DFT results

[r²SCAN] clean TiN(100) surface after addition of 8.4 O/nm², recoil ejection of Ti from the surface, Ti given momentum along the outward surface normal, 1 Ti-N and 4 Ti-O bonds to the rest of the surface, Δz = 0.25 Å below the highest atom, 0.71 nm² cell, 0 K: length of its Ti-N bond to the surface (before the kick) = 1.92 Å, mean length of its Ti-O bonds to the surface (before the kick) = 1.94 Å, Bader charge of the kicked Ti (before the kick) = 2.17 e, mean Bader charge of the N bonded to it (before the kick) = -1.44 e, mean Bader charge of the O bonded to it (before the kick) = -1.06 e